Computed values

At the a collision-limit estimate on ωB97M(2)//PBE0-D3(BJ) level, the gas-phase reaction FeCpEt(CO)2 → FeEt(CO)2 + Cp (remark: not checked against measurements; far from the other functionals) shows an upper bound on log10(k∞/s⁻¹) at 200 °C of -25.9, an upper bound on log10(k∞/s⁻¹) at 300 °C of -17.8 and an upper bound on log10(k∞/s⁻¹) at 400 °C of -12.1.
At the a collision-limit estimate on CCSD(T)//PBE0-D3(BJ) level, the gas-phase reaction GeMe3(hfac) → GeMe3 + hfac (hfac: hexafluoroacetylacetonato) (remark: not checked against measurements) shows an upper bound on log10(k∞/s⁻¹) at 200 °C of -20.9, an upper bound on log10(k∞/s⁻¹) at 300 °C of -13.7 and an upper bound on log10(k∞/s⁻¹) at 400 °C of -8.6.